r2SCAN predicts that the (210) surface of TiIrGe [Pnma] has a work function of 4.6 eV.
r2SCAN gives the (10-2) surface of FeCo6Ga3 [P21/m] a work function of 4.8 eV.
r2SCAN predicts that a (100)-oriented tetragonal LiCu3 surface [I4/mmm] has a work function of 3.8 eV.
r2SCAN predicts that a (331)-oriented Heusler Cu2HfAl surface has a work function of 4.1 eV.
r2SCAN+rVV10 gives a (11-20)-oriented hexagonal Zr3Ti2CuBi3 surface [P63/mcm] a work function of 4.0 eV.
r2SCAN gives the (110) surface of LaGa2Al2 [I4/mmm] a work function of 3.8 eV.
r2SCAN gives a (115)-oriented orthorhombic La3AlGe surface [Fmmm] a work function of 3.1 eV.
r2SCAN gives a (001)-oriented orthorhombic Pt6Cu5Ge surface [Cmmm] a work function of 4.6 eV.
r2SCAN gives a (11-20)-oriented hexagonal TiFe6Ge6 surface [P6/mmm] a work function of 4.1 eV.
r2SCAN predicts that a (105)-oriented orthorhombic LaPtGe2 surface [Immm] has a work function of 3.7 eV.
r2SCAN gives a (112)-oriented tetragonal NdAu2Al2 surface [P4/nmm] a work function of 4.0 eV.
r2SCAN predicts that the (116) surface of PrPd2Si2 [I4/mmm] has a work function of 3.8 eV.
r2SCAN predicts that the (111) surface of TiW [Cmmm] has a work function of 4.6 eV.
r2SCAN predicts that a (101)-oriented tetragonal CaZr2Ir2 surface [I4/mmm] has a work function of 2.8 eV.
r2SCAN gives a (111)-oriented orthorhombic YTaN2 surface [Pnma] a work function of 3.2 eV.
r2SCAN gives a (001)-oriented monoclinic EuOsSi2 surface [P21/m] a work function of 4.2 eV.
r2SCAN gives a (11-20)-oriented trigonal Y2Ga7 surface [P-3m1] a work function of 4.1 eV.
r2SCAN predicts that a (111)-oriented tetragonal Mn3FeCo4 surface [P4/mmm] has a work function of 4.4 eV.
r2SCAN+rVV10 predicts that a (101)-oriented orthorhombic CaBi2 surface [Cmcm] has a work function of 3.7 eV.
r2SCAN gives a (0001)-oriented D019 Mn3Ge surface a work function of 4.2 eV.
r2SCAN gives the (001) surface of Ti8W7 [P42/mnm] a work function of 3.8 eV.
r2SCAN predicts that a (041)-oriented orthorhombic Hf2ZnN surface [Cmcm] has a work function of 4.0 eV.
r2SCAN predicts that a (101)-oriented orthorhombic Mn4FeCo3 surface [Immm] has a work function of 3.8 eV.
r2SCAN gives a (31-1)-oriented monoclinic Zr2Nb2C3 surface [C2/m] a work function of 3.8 eV.
r2SCAN predicts that a (112)-oriented tetragonal Fe3Ni12Zn surface [P4/mmm] has a work function of 4.6 eV.
r2SCAN predicts that a (201)-oriented monoclinic MnNi3Ge2 surface [P21/m] has a work function of 4.7 eV.
r2SCAN gives a (102)-oriented tetragonal SrPt2Al2 surface [I4/mmm] a work function of 3.2 eV.
r2SCAN predicts that a (210)-oriented orthorhombic MnFeGa surface [Pnma] has a work function of 4.5 eV.